First-principles data

1. ordered Cd0.8Zn0.2Te (R3m, rhombohedral), electrons: r2SCAN + SOC thermopower S with 1e+18 carriers/cm³ at 900 K -354 μV/K, thermopower S with 1e+19 carriers/cm³ at 900 K -176 μV/K, thermopower S with 1e+20 carriers/cm³ at 900 K -61 μV/K
2. GaAsO4 (C222_1, orthorhombic), holes: HSE06 + SOC (remark: The holes are so heavy that they may hop rather than move in bands, which the calculation assumes) thermopower S with 1e+18 carriers/cm³ at 600 K 834 μV/K, thermopower S with 1e+19 carriers/cm³ at 600 K 636 μV/K, thermopower S with 1e+20 carriers/cm³ at 600 K 438 μV/K, thermopower S with 1e+21 carriers/cm³ at 600 K 242 μV/K